The etch step COF2(g) → COF (on 1 P) + F (on 1 Ga) (COF2 breaking its C-F bond) on pristine GaP(110) surface (1.25 nm² cell) was studied in r2SCAN+rVV10 (remark: not checked against measurements; the adsorbed state is a chemically bound adduct; the path starts from an adduct), where its reactant adsorption energy before reaction (negative means binding) equals -0.78 eV.

Within ωB97M-V//r2SCAN+rVV10, the reaction Ga(C2H5)3(g) → Ga(C2H5)2* + C2H5* (dissociative adsorption; Ga(C2H5)2 goes to the Sb atom and C2H5 to the Al atom) at two bonded surface atoms (bare Al and bare Sb) on clean AlSb(110) surface (1.61 nm² cell) (remark: not checked against measurements) is found to have a reactant adsorption energy (negative if bound) of -1.32 eV and a product energy referenced to the separated reactants of -1.82 eV.

Within rev-vdW-DF2//r2SCAN+rVV10, the etch step (*Ge)(*GeH)2Ge• + CCl4(g) → (*Ge)(*GeH)2GeCl + CCl3(g) (the dangling bond taking Cl from CCl4) on slab of Ge(110) whose top-layer atoms are each capped with one H (1.36 nm² cell) (remark: not checked against measurements) is found to have an E$_{ads}$ of the reactant (negative if bound) of -0.35 eV, a reaction energy from separated reactants to separated products of -0.74 eV, a ΔE$_{rxn}$ from isolated reactants to adsorbed products (before desorption) of -1.01 eV and a desorption energy E$_{des}$ of the volatile product of 0.27 eV.

The reaction O-H* + Mn(MeCp)(CO)3 → O-Mn(CO)3* + MeCpH (first ligand exchange) on low-cristobalite SiO$_2$(101) with 4.9 single silanol groups per square nanometre (1.63 nm² cell) was studied in HSE06-D3(BJ)//r2SCAN+rVV10 (remark: not checked against measurements), where its reactant adsorption energy (negative if bound) equals -0.83 eV, its reaction energy from separated reactants to separated products equals 1.63 eV, its energy of reaction from isolated reactants to adsorbed products, before any product desorbs equals 1.03 eV and its energy of desorption of the gaseous product equals 0.60 eV.

Within RPBE//r2SCAN+rVV10, the etch step (*Si)(*SiH)2Si• + CH3F(g) → (*Si)(*SiH)2SiF + CH3(g) (the dangling bond taking F from CH3F) on slab of Si(110) whose top-layer atoms are each capped with one H (1.25 nm² cell) (remark: not checked against measurements) is found to have an E$_{ads}$ of the reactant (negative if bound) of 0.10 eV, a reaction energy from separated reactants to separated products of -0.73 eV, a ΔE$_{rxn}$ from isolated reactants to adsorbed products (before desorption) of -0.70 eV and a desorption energy E$_{des}$ of the volatile product of -0.04 eV.

Within RPBE//r2SCAN+rVV10, the etch step *InCl + Cl2(g) → *InCl-Cl + Cl (on 1 As), where Cl is shared with In (Cl2 splitting its Cl-Cl bond; once the site has reacted with 1 Cl2) on pristine InAs(110) surface (1.57 nm² cell) (remark: not checked against measurements) is found to have a reactant adsorption energy before reaction (negative means binding) of 0.10 eV and an energy of reaction, separated reactants to product of -1.71 eV.

The reaction O-Sn(OMe)3* + H2O → O-Sn(OH)(OMe)2* + MeOH (co-reactant's ligand exchange; following O-H* + Sn(OMe)4 → O-Sn(OMe)3* + MeOH; the grafted Sn is bonded to one O and one OH of the surface) on hydroxylated rutile SnO2(110), with 4.7 terminal OH and 4.7 bridging OH per nm² (1.29 nm² cell) was studied in rev-vdW-DF2//r2SCAN+rVV10 (remark: not checked against measurements; sensitive to the slab's thickness; the starting surface has a lower form), where its E$_{ads}$ before reaction (negative = bound) equals -0.67 eV, its reaction energy from separated reactants to separated products equals 0.07 eV, its E$_{rxn}$ at the preferred site among those considered (non-interacting reactants to non-interacting products) equals -0.06 eV, its E(adsorbed products before desorption) − E(separated reactants) equals -0.45 eV and its volatile by-product desorption energy equals 0.53 eV.

The reaction B2H6 → H* + B2H5* (dissociative adsorption) on Co(0001) surface, no adsorbates or surface termination groups (0.84 nm² cell) was studied in r2SCAN+rVV10 (remark: not checked against measurements), where its reactant adsorption energy (negative if bound) equals -0.94 eV and its product energy referenced to the separated reactants equals -1.58 eV.